Calculated properties

| Crystal | Symmetry | System | Method | Remark | ⁴⁷Ti quadrupolar coupling constant [MHz] |
|---|---|---|---|---|---|
| rutile TiO2 | P42/mnm | Fe on Ti's site, charge -1, spin 5/2, about D2h symmetry, nucleus: Ti with 6 O at 1.92 to 2.00 Å, 2.96 Å from the atom with the most spin, mean of 2 alike | DD-PBE0 on HSE06 geometries | not checked against measurements; the sign means little, as η is near 1 | 18.2 |